Computed values

Formula; Symmetry; Theory; Remark; Result
B16Bi8Fe7LaO48; P-1; r2SCAN+U; -; cell volume per atom 11.1 Å³/atom
Ni7Zn3; Cmmm; r²SCAN; the magnetic order is undecided; "largest site-resolved magnetic moment 0.56 μB; saturation magnetisation μ_0M_s 0.27 T; spin polarization ratio at the Fermi energy (absolute value) 52 %; ferromagnetic stabilization energy relative to the lowest competing magnetic order 3 meV per magnetic atom"
FeGe2O7Y; P21/c; r2SCAN+U; -; "G-modulus 55 GPa; Young's modulus of elasticity 145 GPa"
ordered Ba0.5Sr1.5InO3Cl; P-421m; r2SCAN+rVV10; -; bulk modulus 84 GPa